Formula; Space group; Case; Theory; Result
tetragonal In2Co; P4/mmm, tetragonal; -; PET-OMat-S (machine-learned potential); lowest optical phonon frequency at Γ (imaginary shown as negative) 72.98 cm^-1
monoclinic ordered BeZnTe0.5Se1.5; Pm, monoclinic; +2% (100) biaxial strain; PBEsol; "lowest optical phonon frequency at Γ (imaginary shown as negative) 52.58 cm^-1; direction-averaged optical dielectric constant 7.119; zero-frequency electronic refractive index (directional average) 2.668"
monoclinic K2FrI2Br; Cm, monoclinic; -; PBEsol; "lowest optical phonon frequency at Γ (imaginary shown as negative) 22.69 cm^-1; direction-averaged optical dielectric constant 2.913; zero-frequency electronic refractive index (directional average) 1.707"
cubic zirconium trialuminide; -; external pressure of 3 GPa; LDA; lowest optical phonon frequency at Γ (imaginary shown as negative) 225.3 cm^-1